1. amorphous In-Ga-Zn oxide (In:Ga:Zn = 3:2:1), Ga atom (bonded to 4 O; 3.07 Å from the defect) at an O vacancy holding one H (charge +1; as H on metal; the missing O was bonded to 2 In and 1 Ga; nearest metals In at 1.9 Å, In at 2.1 Å, Ga at 2.7 Å, Ga at 3.1 Å and Ga at 3.4 Å): r2SCAN (remark: such values missed their lab check; a learned potential made the glass) quadrupole coupling C_Q of ⁷¹Ga -21.5 MHz, field-gradient asymmetry η 0.24
2. bare anatase TiO2(101), intact adsorbed trisilylamine, coverage 0.86 per nm²: r2SCAN on r2SCAN+rVV10 geometries (remark: at best metastable, as a reacted form is lower) shift of the vacuum level by the adsorbate (relative to the adsorbate-free surface) -0.50 eV
3. O vacancy with added 2 F near the interface of HfO2/SiO2 on Si(001), d = 0.1 Å from interface 1 (upper Si(001)/a-SiO$_{2}$ interface) into amorphous SiO$_{2}$: r2SCAN (remark: one site in one model; not checked against measurements) binding energy (positive if bound) relative to 2 free F atoms (charge 0 before and after) 9.77 eV, binding energy (positive if bound) relative to 2 free F atoms (Fermi level at the VBM of Si) 9.77 eV, binding energy (positive if bound) relative to 2 free F atoms (Fermi level at mid-gap of Si) 9.77 eV, binding energy (positive if bound) relative to 2 free F atoms (Fermi level at the CBM of Si) 9.77 eV
4. alpha-Al2O3 (R-3c), Mg on Al's site next to a vacancy of O, net spin 1 μB at charge 0 and 0 μB at charge -1: DD-r2SCAN mass-weighted displacement ΔQ between the charge states (0/-1) 1.75 amu^½ Å, largest displacement of an atom between the charge states (0/-1) 0.22 Å